Simulation summary

1. Mg at an Ta site in a-Ta50Si20N30, averaged over sites: r2SCAN meta-GGA (remark: not checked against measurements; a learned potential made the glass; sites were chosen for an easy hop of the host's atom) dopant–vacancy pair binding energy, adjacent Ta vacancy, positive if attractive 0.41 eV, migration energy for exchange with a neighbouring Ta vacancy 0.41 eV, vacancy-mechanism activation energy referenced to Ta self-diffusion, ΔEm − Eb with Eb positive for attraction -1.71 eV